We ran LDA on r2SCAN geometries on the single Shockley stacking fault (1SSF) (2,4) on the (0001) plane of silicon carbide in No. 186 (6H polytype, Zhdanov numbers counted towards the Si face) and found that its fault energy per unit area is 3.0 mJ/m².
We ran r²SCAN on the Holt IDB on the (10-10) plane of aluminum nitride in No. 186 (after sliding sideways from the ideal structure) (remark: not checked against measurements) and found that its fault energy per unit area is 6378 mJ/m².